O5 Pt1 Y2 in C2/m by r²SCAN → D_calc 6.90 g/cm³, formation energy with respect to competing phases 79 meV atom⁻¹, energy of cohesion 6.19 eV per atom
Cs6O(NO3)(N3)3 in R-3c, (01-12) surface by r2SCAN+rVV10 (remark: perhaps lowered by a distortion) → E_surf 0.17 J m⁻²
RuNb2O7 in P63/mmc by r2SCAN+rVV10 → computed E_gap 0.69 eV
Ag4NiTe4 in Immm by r2SCAN+rVV10 → enthalpy of formation -0.01 eV per atom
O1 Zn1 in P63/mmc by r²SCAN → D_calc 6.91 g/cm³, formation energy with respect to competing phases 150 meV atom⁻¹, energy of cohesion 3.64 eV per atom [experiment: O1 Zn1 (P63mc): density 5.606 g/cm³ (bulk), cohesive energy 3.78 eV per atom (printed per chemical bond, four bonds per atom pair)]
Cu1 F5 Mg3 Sb1 in P1 by r2SCAN+rVV10 → D_calc 4.45 g/cm³, formation energy with respect to competing phases 72 meV atom⁻¹, energy of cohesion 4.56 eV per atom, electronic density of states at the Fermi level N(EF) 0.07 per eV per atom
Co3 Rh1 Si2 in Pmn21 by r²SCAN (remark: the magnetic order is undecided) → maximum local magnetic moment 1.27 Bohr magnetons, volume magnetization μ0M 0.52 T, unsigned degree of spin polarisation at EF 29 %, energy gain of the FM state over the most stable alternative spin configuration 1 meV per magnetic atom
Ca1 O4 Se1 in Cmce by r²SCAN → enthalpy of formation -1.81 eV per atom [experiment: Ca1 O4 Se1 (phase not stated): formation enthalpy -1112.1 kJ/mol, or -1.9211 eV/atom (powder, 298 K, solution calorimetry)]
Sb2 Si2 Te1 in P-3m1, no spin by r2SCAN+rVV10 → volume 27.3 A^3/atom
Ag3 As2 in P2/m, no spin by r2SCAN+rVV10 → enthalpy of formation 0.05 eV per atom
Cr1 S2 in I-42d, double counting: fixed, bands: r2scan, kelvin: 600 by r2SCAN+DMFT at 600 K with a fixed double counting → percentage of magnetic-ion-derived states at the poorer edge of the DMFT gap Eg, reported as 0 if Eg is zero or set by a wide band 0.00 %
Ce1 Cu2 O4 in I41/a by r2SCAN+U → largest altermagnetic splitting between spin-up and spin-down bands 0.28 eV, average altermagnetic spin splitting 0.056 eV, altermagnetic (AM) stabilisation energy ΔE = min(E_non-AM) − min(EAM) 0.4 meV per magnetic atom
Ca1 Ir2 O5 in Pnnm by r²SCAN → volume 11.4 A^3/atom
Ta4B3 in Cm by r²SCAN → volume 12.3 A^3/atom
β-Cr2N in P-31m by GGA-PBEsol → shear modulus 155 GPa, E 401 GPa [experiment: Young's modulus 313.8 GPa (hexagonal)]
N4 Tb1 Ti1 V1 in P21/c by r²SCAN → volume 12.9 A^3/atom
LiMn6O12 in P2/m by HSE (remark: the magnetic order is undecided) → net magnetic moment μ 0.37 μB per atom
C2 Fe9 in P321 by r²SCAN → volume 10.8 A^3/atom
Co1 Pd4 Sb2 in P63cm by r2SCAN+rVV10 → D_calc 10.52 g/cm³, formation energy with respect to competing phases 95 meV atom⁻¹, energy of cohesion 4.35 eV per atom, electronic density of states at the Fermi level N(EF) 0.37 per eV per atom
Cr2 Ga1 Ge1 in P21/m by r²SCAN → net magnetic moment μ 0.00 μB per atom
C40 CrSi2 in P6222 by r²SCAN → D_calc 5.17 g/cm³, formation energy with respect to competing phases 21 meV atom⁻¹, energy of cohesion 4.52 eV per atom [experiment: density 4.95 g/cm³ (300 K, bulk sample)]
Cu3 Mn1 O9 Rh4 in P-6m2 by r2SCAN+U → bulk modulus 193 GPa
Bi5 Ni2 Sc1 Y2 in P-4m2 by r2SCAN+rVV10 → volume 24.6 A^3/atom
srilankite ZrTi2O6 by r2SCAN+U → computed minimum vertical gap between the valence and conduction bands 3.73 eV
S7 Ti1 W1 Zr1 in Pmma by r2SCAN+rVV10 → D_calc 3.79 g/cm³, formation energy with respect to competing phases 232 meV atom⁻¹, energy of cohesion 5.16 eV per atom, electronic density of states at the Fermi level N(EF) 0.02 per eV per atom
Hf1 In2 O5 in P-1 by r²SCAN → net magnetic moment μ 0.00 μB per atom
O1 Pt1 Sn1 in P-1 by r2SCAN+rVV10 → volume 15.1 A^3/atom
Cu1 Mn2 Zn1 in P4mm by r²SCAN → computed E_gap 0.00 eV
Ge1 Mn3 Y2 in R-3m, (10-17)-oriented surface by r²SCAN → work function φ 3.25 eV
Ba1 O3 V1 in Pm-3m, u: 4.2, j: 0.5, bands: r2scan, kelvin: 600 by r2SCAN+DMFT on the frontier bands at 600 K with U = 4.2 eV and J = 0.5 eV → instantaneous on-site magnetic moment along a single axis from dynamical mean-field theory applied to the frontier bands 1.01 Bohr magnetons
Hf2SiO6 in P2/c by r²SCAN → D_calc 7.53 g/cm³, formation energy with respect to competing phases 33 meV atom⁻¹, energy of cohesion 7.36 eV per atom
SrGdMnCrO6 in P21, (100) surface by r2SCAN+U → IP 5.68 eV